Computed values

Task: estimate the DFT-r2SCAN result for one chlorine atom introduced into the amorphous Ti42Si8N50 structure (energetically preferred site at half saturation, equilibrated with an ideal Cl2 gas reservoir, averaged over cells) (remark: not checked against measurements; a most stable site has a host atom moved to another place, and a lower one may have been missed; the glass itself settled at a site, which makes this unsure; a site's energy may be too low, if the glass itself settled; a learned potential made the glass).
Answer: decimal logarithm of the gas-phase pressure in bar at 25 °C -59.1, decimal logarithm of the gas-phase pressure in bar at 100 °C -45.4 and decimal logarithm of the gas-phase pressure in bar at 400 °C -21.2

Task: estimate the PBEsol on rescaled r2SCAN geometries result for one helium atom introduced into the amorphous Ru50Ta50 structure (mean over cells, most stable site half filled in equilibrium with ideal He gas) (remark: not checked against measurements; a site's energy may be too low, if the glass itself settled; a learned potential made the glass).
Answer: decimal logarithm of the gas-phase pressure in bar at 25 °C 51.6, decimal logarithm of the gas-phase pressure in bar at 100 °C 42.5 and decimal logarithm of the gas-phase pressure in bar at 400 °C 26.3